Computed values

| Crystal | Space group | Method | Remark | Formation energy per atom [eV/atom] |
|---|---|---|---|---|
| Ti4O | Pm-3m | HSE06 | - | -1.14 |
| tetragonal K2Na4Rb2S3Se | I4mm | optB88-vdW | doubtful: it includes the strain energy of another functional's geometry | -1.25 |
| orthorhombic LaMn2P4Ru2Y | C222 | rev-vdW-DF2 | doubtful: it includes the strain energy of another functional's geometry | -0.97 |
| tetragonal AgAu3Mg2Y2 | I4mm | TM | - | -0.52 |
| tetragonal AlGa2P2Sb | I-4m2 | r²SCAN | - | -0.43 |
| monoclinic MoNb2Ru | C2/m | HSE06 | - | -0.16 |
| trigonal Ge2In2STe4 | P-3m1 | LDA | - | -0.21 |
| TaRuRhAl | I-4m2 | vdW-DF3-opt2 | - | -0.68 |